HISS run on Hg2Zn3SeTe4 (R3m), (11-20) surface, 6.5 Å film finished: calculated energy band gap = 2.19 eV
HSE06 run on rhombohedral SrY2Al9 (R-3m, No. 166), neutral Sr-site vacancy (V_Sr), supercell size: 48 atoms finished: D(E) averaged from about 0.4 eV below to about 0.4 eV above E_F = 0.364 states/eV per atom
r²SCAN run on tetragonal ordered Ta0.8Nb0.2 (I4/m, No. 87), (001) face, film thickness 9.8 Å finished: surface energy = 2.63 J/m2
HSE06 run on monoclinic Cd2SnO4 (C2/m, No. 12), (010) face, film thickness 8.2 Å finished: surface energy = 0.91 J/m2
LDA run on monoclinic Zr2Pt2Ga (C2/c, No. 15) (remark: doubtful: it includes the strain energy of another functional's geometry) finished: formation energy from the elements = -0.96 eV atom⁻¹
HSE06 run on ScAuIn, thin (11-20)-oriented layer, ~9 Å thick, outermost In replaced by Al finished: D(E) averaged from about 0.2 eV below to about 0.2 eV above E_F = 0.683 states/eV per atom
LDA run on tetragonal YIr4Ga6 (I-42m, No. 121) (remark: doubtful: it includes the strain energy of another functional's geometry) finished: formation energy from the elements = -0.47 eV atom⁻¹
LDA run on orthorhombic ordered InSe0.5S0.5 (Imm2, No. 44), neutral H interstitial (H_i), 32-atom cell, chemical potentials of the pure elements (remark: doubtful: it includes the strain energy of another functional's geometry) finished: E_f = 1.02 eV
GGA-PBEsol run on TiNb2Ge6 (C222), (001) surface, 20.3 Å film finished: surface energy = 2.09 J/m2
vdW-DF-C09 run on FeCo5 (P4/mmm), (110) surface, 3.5 Å film finished: work function φ = 4.36 eV
PET-OMat-S (machine-learned potential) run on Ca2Mn2CuNiAs4 (I212121) finished: V/N = 17.7 Å³ per atom
r2SCAN+D3(BJ)-ATM run on CaMg8Pd4 (C2/m), Ag substituting for Pd, 1 in 8 finished: D(E) averaged from about 0.4 eV below to about 0.4 eV above E_F = 0.409 states/eV per atom